DFT results

Within LAK + defect scattering theory, O at a vacancy of W near W on Si's site in W5Si3 (I4/mcm) (replacing one 8h Si atom) (remark: not checked against measurements; spin-orbit coupling would change it) is found to have a residual resistivity in the dilute limit (averaged over directions) of 98.6 μΩ cm per at.%. Within rev-vdW-DF2, the band of the O-H stretch of OH bonded to two Hf (one mode per cell) at the reacting site after the step O-H* + RuCp2 → O-Ru(C5H5)* + CpH on hydroxylated monoclinic HfO2(-111), with 2.3 terminal OH and 2.3 bridging OH per nm² (1.3 nm² cell) (remark: the product may have lower forms) is found to have a mean length of the stretching bonds of 0.975 Å. Within rev-vdW-DF2, the reaction Ni(dmap)* → Ni(CH3N(CH3)CH2C(CH3)O)* + H* on Al-terminated Ni2Al3(10-11) (dmap: 1-dimethylamino-2-propoxide) (remark: this method missed its lab check) is found to have an activation barrier from the adsorbed reactant of 1.50 eV. Within ωB97X-D3(BJ), the pre-reaction complex of the gas-phase protolysis W(OH)Br4 + H2O → W(OH)2Br3 + HBr (doublet) is found to have an entropy at 298 K and 1 bar relative to the separated reactants of -146.0 J/(mol K), a total Hirshfeld charge on the first reactant's atoms of -0.22 e and a net spin population on the first reactant's atoms of 1.00. Within r²SCAN-D4/SMD//B3LYP-D4, NH3-assisted hydrolysis of the Si–N bond in the silicon nitride cluster model Si(NH2)(OH)2-N(SiH3)2 in aqueous solution (3 further explicit waters, etchant at 1 mol/L, associative path) (remark: this method missed its lab check; ωB97M-V's Si-N barriers are far below those from measured etch rates) is found to have a Gibbs energy barrier at 25 °C (largest rise from the reactants or any minimum reached first) of 46.9 kJ/mol and a log10 of the Eyring rate per bond in s⁻¹ (25 °C, 1 mol/L of etchant) of 4.6. Within ωB97M-V/SMD//B3LYP-D4, the first saddle point along the Si–O bond-breaking path for Si(OSiH3)2(OH)-OH (SiO2 cluster model) + H3PO4 + H3O⁺ in water (3 further explicit waters, etchant at 1 mol/L, its parts already together, associative path; at this point: Si-O forms) is found to have a Si-O Wiberg bond order (bond to the leaving group) of 0.72, an intrinsic atomic orbital charge on the central Si of 1.90 e, an intrinsic atomic orbital charge on the leaving O of -0.88 e and a Si-O Wiberg bond order (forming bond) of 0.28. gaseous PtCpMe3⁻ (doublet, rearranged, anion of: (cyclopentadienyl)trimethylplatinum) was studied in ωB97X-D3(BJ), where its shortest Pt-C distance equals 2.062 Å. Within rev-vdW-DF2//r²SCAN+rVV10, the etch step *TiF2 + HF(g) → *TiF2-F + H (on 1 F) (HF splitting its H-F bond; once the site has reacted with 2 HF) on bare anatase TiO2(001) (1.28 nm² cell) (remark: not checked against measurements; a barrierless path may exist; a higher saddle may lie on the way; a lower path may exist; the saddle may be that of another motion; the surface is metastable, as it has a lower form) is found to have an activation barrier (from the adsorbed state) of 1.15 eV and a transition-state energy (relative to the separated reactants) of 0.48 eV. Within rev-vdW-DF2, cyclo[CH2CH2CH2CHCHCH]* → chd* + H* on Ir(100) (chd: 1,3-cyclohexadiene) (remark: this method missed its lab check) is found to have an activation barrier from the adsorbed reactant of 0.39 eV. Within r²SCAN on r²SCAN+rVV10 geometries, a surface N atom (bonded to 2 H and Si, and to Zr of the adsorbate; donating an H bond to N; level with the adsorbate-free surface's top heavy atom; one of 2 alike) beside intact adsorbed ZrCl4 on NH2- and NH-covered beta-phase Si3N4(10-10) (4.5 and 4.5 per nm², respectively) (coverage 0.76 per nm²) is found to have a Bader charge of N (ground state) of -1.66 e and a Bader charge of N (with the core hole, counting its charge) of -1.47 e. An O atom (bonded to 1 In and 2 Ga; 2.50 Å from the defect) at an O vacancy (charge +2; the missing O was bonded to 1 In and 2 Ga; nearest metals In at 1.9 Å, Ga at 2.2 Å, Ga at 2.7 Å, Ga at 3.4 Å and Ga at 3.5 Å) in amorphous In-Ga-Zn oxide (In:Ga:Zn = 3:2:1) was studied in LAK on r²SCAN geometries (remark: such values missed their lab check; a learned potential made the glass; includes a lasting rearrangement of the glass), where its quadrupole coupling C_Q of ¹⁷O equals 4.69 MHz. Within RPBE on rescaled r²SCAN geometries, oxygen at an interstitial site (O_i) in Mo2C (Pbcn) (another low site, O next to 4 Mo and 3 C, 1.54 Å from the nearest ideal Mo site) (remark: not checked against measurements; the lowest interstitial has a host atom off its site, which may take a high barrier to reach) is found to have a relative energy (above r2SCAN's most stable site, which has O next to 4 Mo, host C displaced off the lattice sites; without zero-point energy) of 0.14 eV. The reaction Al(CH3)3(g) → Al(CH3)2* + CH3* (dissociative adsorption; Al(CH3)2 goes to the As atom and CH3 to the In atom) at a threefold atom at the trench's edge and the dimer atom that it bears (bare In and bare As) on clean InAs(001)-β2(2×4) (2.96 nm² cell) was studied in transition-state theory on r²SCAN+rVV10 (remark: this method missed its lab check on barriers), where its log10 of the rate of crossing the barrier in s⁻¹ (from the gas at 1 Torr, per free site, 700 °C) equals 4.4, its log10 of the rate constant of crossing the barrier in s⁻¹ (from the adsorbed state, 400 °C) equals 11.9, its log10 of the rate constant of crossing the barrier in s⁻¹ (from the adsorbed state, 550 °C) equals 12.1 and its log10 of the rate constant of crossing the barrier in s⁻¹ (from the adsorbed state, 700 °C) equals 12.2. P diffusion along the Σ5 (210)[001] symmetric tilt grain boundary in fcc Rh was studied in DFT (r2SCAN) (remark: this method missed its lab check), where its activation energy including any defect formation (along [001]) equals 1.35 eV, its activation energy including any defect formation (along [1-20]) equals 1.65 eV, its activation energy in the easiest direction minus the bulk's equals -0.72 eV and its activation energy in the easiest direction minus the bulk's, plus the segregation energy equals -2.61 eV. Within hybrid DFT (HSE06), an O vacancy with added 2 F near the interface of amorphous ZrO2 on amorphous SiO2 (1.2 Å into the amorphous ZrO2 from interface 1) (remark: one site in one model; shallow levels aren't counted) is found to have a stable charge across the gap of amorphous ZrO2 of 0.00 e. Zr diffusion in bulk hcp Ru was studied in RPBE (remark: the same calculation in r2SCAN missed its lab check), where its migration barrier of the pair of substitutional Zr and a vacancy on Ru sites equals 2.16 eV.